DFT results

PdLa<sub>2</sub>N<sub>2</sub> [I4/mmm, #139] / DFT-r2SCAN / volume per atom: 17.9 Å³ per atom
ZrRuIn, (010) film, about 12 Å thick ({001} on the underlying tetragonal axes), with Ga for the outermost In / DFT-PBEsol / ⟨d<sub>NN</sub>⟩: 2.666 Å / vertical height h between the lowest and highest atoms: 8.999 Å / nearest-neighbor distance between a substituted site and the rest of the film: 2.568 Å